DFT results

Crystal  Symmetry  Functional  Logarithmic derivative of the magnetic moment with respect to volume  Bulk modulus [GPa]
GaCuNiMn  F-43m  r2SCAN  0.48  146
Ga2ZnSc2  C2/m  r2SCAN  0.30  88.4
CuPt6Co  Fm-3m  r2SCAN  0.48  245
Fe2Co2Ni2GaAl  P-4m2  r2SCAN  0.44  181